Q: What does r²SCAN on r²SCAN+rVV10 geometries give for intact adsorbed Si(nPr)(OMe)3 on adsorbate-free Cu(111) (θ = 0.67 nm⁻²)?
A: The work function with the adsorbate is 3.89 eV.

Task: estimate the r²SCAN+rVV10 result for the reaction O-H* + Ru(tmm)(CO)3 → O-Ru(CO)3(tmm·H)* (Ru(tmm)(CO)3 = tricarbonyl(trimethylenemethane)ruthenium) at a full inhibitor layer of (dimethylamino)trimethylsilane (bound by SiMe3(NMe2) + H* → SiC3H9* + C2H7N; 3.4 per nm²) on a-InGaZnO$_4$ (6.9 OH/nm²) (in-plane cell area 1.16 nm²) (remark: not checked against measurements; a surface atom is drawn up, over an unknown barrier; from a constrained structure, not a true saddle; one patch of a glass that a learned potential made; the slab has a lower form).
Answer: transition-state energy (relative to the separated reactants) 2.91 eV, activation barrier (from the adsorbed state) 3.33 eV and shift of the transition-state energy by the inhibitor (inhibited less uninhibited surface, each at its best site) 2.62 eV

Q: What does r²SCAN-D4/SMD//B3LYP-D4 give for the Si–N scission reaction between F⁻ and a water-solvated silicon nitride cluster (SiF$_3$-NH$_2$) (associative pathway, 3 additional explicit waters, etchant concentration 1 mol/L) (remark: this method missed its lab check; the change with temperature is unreliable; rough, as its top isn't a saddle; ωB97M-V's Si-N barriers are far below those from measured etch rates)?
A: The log10 of the Eyring rate per bond in s⁻¹ (80 °C, 1 mol/L of etchant) is 6.4.

Task: estimate the r²SCAN+rVV10 result for a C atom (bonded to O and Co; one of 6 alike) of gaseous dicobalt hexacarbonyl tert-butylacetylene (CCTBA) (isolated molecule).
Answer: bond length C-O 1.14 Å and bond length C-Co 1.78 Å

Q: What does rev-vdW-DF2 give for CH$_2$CCH/Rh(211)?
A: The shortest bond from adsorbate C to surface Rh is 2.02 Å, the C-H bond length within the adsorbate is 1.10 Å and the longest C-C bond length within the adsorbate is 1.47 Å.

Q: What does r²SCAN ΔSCF on r²SCAN+rVV10 geometries give for a surface O atom (bonded to H and Si, and to Al of the adsorbate; 0.1 Å above the adsorbate-free surface's top heavy atom) beside intact adsorbed AlMe3 on α-cristobalite SiO$_2$(101) surface with 4.9 single silanol groups per nm² (θ = 0.61 nm⁻²) (remark: its lab check passed, but had no case like this)?
A: The core-level O 1s binding energy (from the vacuum level of the adsorbate-free surface, calibrated to one measured line) is 539.50 eV, the core-level O 1s binding-energy shift (relative to the substrate's own line) is 1.52 eV, the initial-state part of the O 1s shift (relative to the substrate's own line) is 1.19 eV and the final-state (screening) part of the O 1s shift (relative to the substrate's own line) is 0.33 eV.

Q: What does LC-ωPBE-D3(BJ)/SMD//B3LYP-D4 give for Ga–As oxidation by H$_2$O$_2$(aq) in GaAs modeled as the Ga(OH)$_2$(H$_2$O)-AsH$_2$ cluster (explicit solvation by 2 extra waters, 1 molar etchant, oxidation in more than one elementary step) (remark: this method missed its lab check; includes the metal's uptake of water; the metal may hold too few waters)?
A: The Gibbs energy of the reactant complex relative to the separated reactants (25 °C) is 0.9 kJ/mol, the Gibbs energy of the first transition state relative to the separated reactants (As-O forms, O-O breaks and 2 H transfers, 25 °C) is 125.4 kJ/mol, the Gibbs energy of the intermediate relative to the separated reactants (with the bond whole and no new group other than water on the metal after the oxidant has split, 25 °C) is -292.0 kJ/mol, the Gibbs energy of the second transition state relative to the separated reactants (Ga-O forms and Ga-As breaks, 25 °C) is -276.4 kJ/mol and the Gibbs energy of the product complex relative to the separated reactants (25 °C) is -316.7 kJ/mol.

Q: What does ωB97M(2)//PBE0-D3(BJ) give for the gas-phase reaction AlEt3(NHMe2) → AlEt3 + HNMe2 (remark: this method missed its lab check)?
A: The bond dissociation enthalpy at 298 K is 117.8 kJ/mol.